DFT results

Y3Au3BiSb3 (space group R3c) by HSE06 → calculated band gap Eg 0.92 eV
Cu₂HgSiS₄ (space group I-4) by HSE06 → magnetic moment per atom 0.00 Bohr magnetons per atom
ScTa4C4 (space group I4/m) by PBEsol → atomic volume 12.3 Å³/atom
TlSbTeSe (space group R3m) by r²SCAN → B0 31 GPa